DFT results

## R3m InGaZnO4 with 25% of the Zn atoms replaced by Tl (3.1×10²¹ cm⁻³), Ga and Zn on separate crystal planes, periodically arranged neutral dopants, cell fixed to the undoped r2SCAN one, spin-orbit interaction omitted
HSE06 on r2SCAN geometries results
remark: not checked against measurements; unreliable, as the coarse k-mesh may polarize the carriers falsely; its carriers are neither clearly free nor bound
spin splitting of the valence band edge (minority minus majority): 0.123 eV

## 2H-WSe2 (P63/mmc) doped on the Se site to Sb/(Sb + Se) = 6.25% (2.0×10²¹ cm⁻³), non-SOC calculation, bulk layered phase, ordered array of charge-neutral dopants, undoped lattice constants from r2SCAN+rVV10
HSE06 on r2SCAN+rVV10 geometries results
remark: not checked against measurements; unreliable, as the coarse k-mesh may polarize the carriers falsely
spin splitting of the valence band edge (minority minus majority): 0.018 eV
spin splitting of the conduction band edge (minority minus majority): 0.020 eV

## Zn2SnO4 (P4122) with 6.25% Mo substitution for Zn (1.5×10²¹ cm⁻³), neutral dopant in a periodic supercell, site coordinated by 6 O, undoped r2SCAN lattice parameters, without SOC
HSE06 on r2SCAN geometries results
remark: not checked against measurements; unreliable, as the coarse k-mesh may polarize the carriers falsely
spin splitting of the valence band edge (minority minus majority): 0.032 eV
spin splitting of the conduction band edge (minority minus majority): 0.087 eV

## ZnO (P63mc) with V on 6.25% of the Zn sites (2.6×10²¹ cm⁻³), periodic array of neutral dopants, at the undoped r2SCAN lattice, no spin-orbit coupling
HSE06 on r2SCAN geometries results
remark: not checked against measurements; unreliable, as the coarse k-mesh may polarize the carriers falsely
spin splitting of the valence band edge (minority minus majority): 0.016 eV
spin splitting of the conduction band edge (minority minus majority): 0.138 eV